formula & space group & case & method & result \\
\hline
rhombohedral Bi$_{2}$GaO$_{6}$Sc & R3 & [0001] axis strained uniaxially by -0.5% & PBEsol & calculated smallest direct gap 3.111 eV \\
rhombohedral AsGePPb & R3m & external pressure of 4 GPa & PBE+D3(BJ) & average volume per atom 25.7 Å^3/atom \\
monoclinic BrCaCl & P2/m & (001) plane strained biaxially by +2.4% & HSE06 & calculated E$_{gap}$ 6.20 eV \\
rhombohedral CdCoO$_{2}$ & R-3m & (0001) plane strained biaxially by +1.2% & PBEsol & avg. Fermi velocity v$_{F}$ 0.857 10⁵ m/s; spin polarisation of the electronic states near the Fermi level -98.37 %; maximum local spin moment 2.527 Bohr magnetons \\